| compound | case | theory | remark | N 2p component of the MO emptied upon vertical ionization [%] | Cu 3d component of the MO emptied upon vertical ionization [%] | √⟨r²⟩ of the orbital emptied upon vertical ionization [Å] |
|---|---|---|---|---|---|---|
| gaseous Cu(NH2)(acac) | name: (acetylacetonato)(amido)copper | ωB97M-V//ωB97X-D3(BJ) | spin-contaminated | 87 | 9 | 1.3 |